Compound, System, Functional, Interatomic distance across the newly formed Ti–H bond in the relaxed product [Å]
TiN(111) + 1 ML O (next-layer N sites) + 1/3 ML H (on O), "reaction OH* + H2 → H* + H2O, in-plane cell area 0.93 nm²", r2SCAN+rVV10, 2.01